DFT results

According to transition-state theory on rev-vdW-DF2 on r2SCAN+rVV10 geometries, one H2O molecule in TiSi₂O₆ in non-crystalline form (remark: not checked against measurements; a learned potential made the glass; uncertain by an order of magnitude or more; a real film may be far more permeable; in some cells one of the path's saddles is unconfirmed, so the barrier may be too low, or a lower path may be missing) has a log10 of the permeability in mol/(m s Pa) (dilute gas, 200 °C, median over 5 cells) of -19.4, a log10 of the permeability in mol/(m s Pa) (dilute gas, 400 °C, median over 5 cells) of -18.3 and a log10 of the permeability in mol/(m s Pa) (dilute gas, 900 °C, median over 5 cells) of -16.9.

At the transition-state theory on r2SCAN+rVV10 level, one Cl2 molecule in borophosphosilicate glass with three B and two P to 14 Si (modelled as Si28B6P4O75) (at one cell's bottleneck, in a ring of 8 Si, 1 B, 2 P and 11 O atoms, centred 1.82 Å from the nearest atom of the undisturbed glass, closest contact Cl to O 2.68 Å) (remark: not checked against measurements; the glass is a bond-switching model; uncertain by an order of magnitude or more; a real film may be far more permeable) shows a log10 of the permeability in mol/(m s Pa) (that cell's, dilute gas, 200 °C) of -27.2, a log10 of the permeability in mol/(m s Pa) (that cell's, dilute gas, 400 °C) of -23.7 and a log10 of the permeability in mol/(m s Pa) (that cell's, dilute gas, 900 °C) of -20.1.